Calculated properties

Crystal & Case & Theory & Shortest bond from adsorbate C to surface Zr [Å] & Largest change in C-O bond length on adsorption [Å] \\
\hline
CO/hydroxylated m-ZrO$_{2}$($\bar{1}$11), bridging OH density 4.5 nm⁻² & associative (non-dissociative) adsorption at 0.75 nm⁻² & r²SCAN+rVV10 & 2.60 & -0.002 \\